Computed values

Compound	Space group	Method	Calculated bandgap [eV]
monoclinic C3N3F3	C2/c	GW (G0W0 from r2SCAN)	8.93
rhombohedral cadmium aluminum selenide Cd3Al2Se6	R3	HSE06	2.39
orthorhombic vanadium chromium carbide VCr2C2	Cmc2_1	r²SCAN	0.00
monoclinic magnesium beryllium selenide MgBe2Se3	Cc	r2SCAN+rVV10	3.09